DFT results

| formula | space group | theory | result |
|---|---|---|---|
| Ac2O3 | Cmcm | r2SCAN | E$_{f}$ -3.60 eV per atom |
| platinum(IV) sulfide | Fd$\bar{3}$m, cubic | r²SCAN+rVV10 | m*$_{e}$ along the lightest axis 0.50 m0; largest principal value of the conduction-band effective mass tensor 0.50 m0; energy separation to the next conduction band at the CBM 0.00 eV; closest approach in energy of the next band to the lowest conduction band in the vicinity of the CBM 0.00 eV; energy separation between the CBM and the opposite-spin conduction band edge 0.00 eV; hole effective mass in the lightest direction 2.03 m0 |